| formula | space group | system | method | remark | surface formation energy [J m⁻²] |
|---|---|---|---|---|---|
| Co2Pt2Ni7 | C2/m, #12 | (110) surface plane, t_film = 9.7 Å | DFT-HSE06 | doubtful: it includes the strain energy of another functional's geometry | 1.69 |
| Ca2Pt2Pd2P3 | I-4m2, #119 | (100) surface plane, t_film = 6.1 Å | DFT-r2SCAN | doubtful: it includes the strain energy of another functional's geometry | 1.33 |
| BaMgAuGa2 | Imm2, #44 | (100) surface plane, t_film = 11.1 Å | DFT-HSE06 | doubtful: it includes the strain energy of another functional's geometry | 0.87 |
| AgNbSe3 | Cmcm, #63 | (100) surface plane, t_film = 3.5 Å | r2SCAN+SOC | doubtful: it includes the strain energy of another functional's geometry | 0.45 |